Calculated properties

CrMnPt6 (P4/mmm) was studied in LAK, where its DOS near EF (about ±0.2 eV) equals 0.904 states/eV per atom, its spin polarization around the Fermi energy equals 47.43 % and its maximum local spin moment equals 4.088 μB. Within DFT (r2SCAN), InAgOS (P21/c) (on the lattice of AgGaOS) is found to have a hole eff. mass (directional harmonic avg.) of 1.696 m_0 and a median of the optical transition energies of 5.381 eV. Al2NiMn (P4/mmm) was studied in GAM (remark: without LO-TO splitting), where its highest Γ-point phonon frequency equals 328 cm^-1. AlCu2Sr2 (R-3m) was studied in optB88-vdW (remark: doubtful: it includes the strain energy of another functional's geometry), where its E_form equals -0.21 eV per atom. Within DFT-PBEsol, PdSr2H4 (I4/mmm) (on the lattice of Ca2PdH4) is found to have an isotropic shear modulus μ (Hill approximation) of 36.61 GPa, a Hill Young's modulus EH of 96.19 GPa, a C11 of 135.0 GPa, a C12 of 67.71 GPa and a C13 of 62.54 GPa. Within DFT (r2SCAN), KBrI6 (C2/m) is found to have a hole eff. mass (directional harmonic avg.) of 1.727 m_0. Within DFT (r2SCAN), Al7CaSr2 (P-4m2) is found to have a frequency of the lowest Γ-point optical mode (negative values denote imaginary frequencies) of 59.52 cm^-1. Within EAM (force field), CoFeTaTi (F-43m) (-1% biaxial strain in the (001) plane) is found to have a strain energy Es of 0.504 meV per atom and an average of the two in-plane principal stresses (tension taken as positive) of -0.555 GPa.